formula  symmetry  case  functional  result
YFe₄Sb₂  P4₂/mnm  Sb-121 Mossbauer data  r2SCAN  isomer shift against InSb (Sb) 2.36 mm/s; quadrupole coupling (Sb) -4.68 mm/s; field gradient Vzz (Sb) 10.7 ×10²¹ V/m²; field gradient's asymmetry (Sb) 0.30
La₄SbTe₂S  P2/m  Sb-121 Mossbauer data  r2SCAN+rVV10  isomer shift against InSb (Sb) 1.16 mm/s; quadrupole coupling (Sb) -0.39 mm/s; field gradient Vzz (Sb) 0.88 ×10²¹ V/m²; field gradient's asymmetry (Sb) 0.66
Sr₂InSbTe₅  Cmc2₁  Sb-121 Mossbauer data  r2SCAN+rVV10  isomer shift against InSb (Sb) -6.48 mm/s; quadrupole coupling (Sb) 3.41 mm/s; field gradient Vzz (Sb) -7.78 ×10²¹ V/m²; field gradient's asymmetry (Sb) 0.07
Zr₅Zn₂Sb  I4/mcm  Sb-121 Mossbauer data  r2SCAN  isomer shift against InSb (Sb) 2.39 mm/s; quadrupole coupling (Sb) -2.11 mm/s; field gradient Vzz (Sb) 4.82 ×10²¹ V/m²; field gradient's asymmetry (Sb) 0.00
Y₄AlSbS₉  Aea2  Sb-121 Mossbauer data  r2SCAN  isomer shift against InSb (Sb) -4.59 mm/s; quadrupole coupling (Sb) 11.30 mm/s; field gradient Vzz (Sb) -25.8 ×10²¹ V/m²; field gradient's asymmetry (Sb) 0.65
EuSbO2Br  Cmcm  121Sb Mössbauer spectrum  r2SCAN  isomer shift against InSb (Sb) -3.67 mm/s; quadrupole coupling (Sb) 12.42 mm/s; field gradient Vzz (Sb) -28.3 ×10²¹ V/m²; field gradient's asymmetry (Sb) 0.19
SbPO₂F₆  P-1  Sb-121 Mossbauer data  r2SCAN+rVV10  isomer shift against InSb (Sb) 9.82 mm/s; quadrupole coupling (Sb) 3.06 mm/s; field gradient Vzz (Sb) -6.99 ×10²¹ V/m²; field gradient's asymmetry (Sb) 0.71
La₂Rh₄SbAs₃  P-4m2  Sb-121 Mossbauer data  r2SCAN  isomer shift against InSb (Sb) 1.00 mm/s; quadrupole coupling (Sb) 7.63 mm/s; field gradient Vzz (Sb) -17.4 ×10²¹ V/m²; field gradient's asymmetry (Sb) 0.00
Ba₂LaSbO₆  Fm-3m  Sb-121 Mossbauer data  r2SCAN  isomer shift against InSb (Sb) 8.13 mm/s; quadrupole coupling (Sb) 0.00 mm/s
La3SbAs2  Immm  121Sb Mössbauer spectrum  r2SCAN+rVV10  isomer shift against InSb (Sb) 0.98 mm/s; quadrupole coupling (Sb) 0.81 mm/s; field gradient Vzz (Sb) -1.84 ×10²¹ V/m²; field gradient's asymmetry (Sb) 0.29
Ba₈Bi₅Sb  I-4  Sb-121 Mossbauer data  r2SCAN+rVV10  isomer shift against InSb (Sb) 0.86 mm/s; quadrupole coupling (Sb) -1.38 mm/s; field gradient Vzz (Sb) 3.15 ×10²¹ V/m²; field gradient's asymmetry (Sb) 0.00
KCdSb  Pnma  Sb-121 Mossbauer data  r2SCAN+rVV10  isomer shift against InSb (Sb) 0.65 mm/s; quadrupole coupling (Sb) 4.59 mm/s; field gradient Vzz (Sb) -10.5 ×10²¹ V/m²; field gradient's asymmetry (Sb) 0.36
ZnInSbF₆  P3  Sb-121 Mossbauer data  r2SCAN+rVV10  isomer shift against InSb (Sb) -8.11 mm/s; quadrupole coupling (Sb) 11.04 mm/s; field gradient Vzz (Sb) -25.2 ×10²¹ V/m²; field gradient's asymmetry (Sb) 0.00
Na₂PuSbSe₄  P2/m  Sb-121 Mossbauer data  r2SCAN+rVV10  isomer shift against InSb (Sb) -8.32 mm/s; quadrupole coupling (Sb) 0.94 mm/s; field gradient Vzz (Sb) 2.15 ×10²¹ V/m²; field gradient's asymmetry (Sb) 0.98
Y3Zr2Sb3  P63/mcm  121Sb Mössbauer spectrum  r2SCAN+rVV10  isomer shift against InSb (Sb) 1.81 mm/s; quadrupole coupling (Sb) -2.72 mm/s; field gradient Vzz (Sb) 6.22 ×10²¹ V/m²; field gradient's asymmetry (Sb) 0.56
KVSbI6  P312  121Sb Mössbauer spectrum  r2SCAN+rVV10  isomer shift against InSb (Sb) -8.50 mm/s; quadrupole coupling (Sb) -0.72 mm/s; field gradient Vzz (Sb) 1.64 ×10²¹ V/m²; field gradient's asymmetry (Sb) 0.15
Zr₅NiSb₃  P6₃/mcm  Sb-121 Mossbauer data  r2SCAN  isomer shift against InSb (Sb) 1.88 mm/s; quadrupole coupling (Sb) -2.58 mm/s; field gradient Vzz (Sb) 5.87 ×10²¹ V/m²; field gradient's asymmetry (Sb) 0.88
BaAgAuSb2  I-4m2  121Sb Mössbauer spectrum  r2SCAN+rVV10  isomer shift against InSb (Sb) 0.10 mm/s; quadrupole coupling (Sb) -11.33 mm/s; field gradient Vzz (Sb) 25.9 ×10²¹ V/m²; field gradient's asymmetry (Sb) 0.66
K₂CaMgSb₂  P-4m2  Sb-121 Mossbauer data  r2SCAN+rVV10  isomer shift against InSb (Sb) 1.15 mm/s; quadrupole coupling (Sb) 7.84 mm/s; field gradient Vzz (Sb) -17.9 ×10²¹ V/m²; field gradient's asymmetry (Sb) 0.64
CsLi₂Sb  Pmmn  Sb-121 Mossbauer data  r2SCAN+rVV10  isomer shift against InSb (Sb) 1.68 mm/s; quadrupole coupling (Sb) -2.66 mm/s; field gradient Vzz (Sb) 6.07 ×10²¹ V/m²; field gradient's asymmetry (Sb) 0.49
CuIn₄SbS₈  R3m  Sb-121 Mossbauer data  r2SCAN  isomer shift against InSb (Sb) -9.14 mm/s; quadrupole coupling (Sb) 1.38 mm/s; field gradient Vzz (Sb) -3.15 ×10²¹ V/m²; field gradient's asymmetry (Sb) 0.00
MgSbS₂Br  C2/m  Sb-121 Mossbauer data  r2SCAN+rVV10  isomer shift against InSb (Sb) -6.40 mm/s; quadrupole coupling (Sb) 9.95 mm/s; field gradient Vzz (Sb) -22.7 ×10²¹ V/m²; field gradient's asymmetry (Sb) 0.08
LaIrSb  Pnma  121Sb Mössbauer spectrum  r2SCAN  isomer shift against InSb (Sb) 1.73 mm/s; quadrupole coupling (Sb) -2.13 mm/s; field gradient Vzz (Sb) 4.87 ×10²¹ V/m²; field gradient's asymmetry (Sb) 0.20
Ba₂Pd₄Ge₃Sb  P-4m2  Sb-121 Mossbauer data  r2SCAN  isomer shift against InSb (Sb) 0.17 mm/s; quadrupole coupling (Sb) 9.39 mm/s; field gradient Vzz (Sb) -21.4 ×10²¹ V/m²; field gradient's asymmetry (Sb) 0.00
Sb3SeBr4Cl3  P3m1  121Sb Mössbauer spectrum  r2SCAN+rVV10  isomer shift against InSb (Sb) -9.55 mm/s; quadrupole coupling (Sb) 6.97 mm/s; field gradient Vzz (Sb) -15.9 ×10²¹ V/m²; field gradient's asymmetry (Sb) 0.05
Sr₂MgBiSb  Cmc2₁  Sb-121 Mossbauer data  r2SCAN+rVV10  isomer shift against InSb (Sb) 1.40 mm/s; quadrupole coupling (Sb) -4.32 mm/s; field gradient Vzz (Sb) 9.86 ×10²¹ V/m²; field gradient's asymmetry (Sb) 0.48
KZnSbTe₃  P2₁/m  Sb-121 Mossbauer data  r2SCAN+rVV10  isomer shift against InSb (Sb) -6.81 mm/s; quadrupole coupling (Sb) 2.45 mm/s; field gradient Vzz (Sb) -5.60 ×10²¹ V/m²; field gradient's asymmetry (Sb) 0.27
K₃AlSb₂  Ibam  Sb-121 Mossbauer data  r2SCAN+rVV10  isomer shift against InSb (Sb) 0.94 mm/s; quadrupole coupling (Sb) 7.45 mm/s; field gradient Vzz (Sb) -17.0 ×10²¹ V/m²; field gradient's asymmetry (Sb) 0.26
YRh₅Sb₂  Immm  Sb-121 Mossbauer data  r2SCAN  isomer shift against InSb (Sb) 2.48 mm/s; quadrupole coupling (Sb) -5.16 mm/s; field gradient Vzz (Sb) 11.8 ×10²¹ V/m²; field gradient's asymmetry (Sb) 0.76
Au₂Zn₂Sb  I4/mmm  Sb-121 Mossbauer data  r2SCAN  isomer shift against InSb (Sb) -3.63 mm/s; quadrupole coupling (Sb) 2.18 mm/s; field gradient Vzz (Sb) -4.97 ×10²¹ V/m²; field gradient's asymmetry (Sb) 0.00
Ba₄GdSbO₈  Cmmm  Sb-121 Mossbauer data  r2SCAN  isomer shift against InSb (Sb) 8.05 mm/s; quadrupole coupling (Sb) -0.61 mm/s; field gradient Vzz (Sb) 1.40 ×10²¹ V/m²; field gradient's asymmetry (Sb) 0.67
rock-salt YSb  Fm-3m  121Sb Mössbauer spectrum  r2SCAN+rVV10  isomer shift against InSb (Sb) 1.48 mm/s; quadrupole coupling (Sb) 0.00 mm/s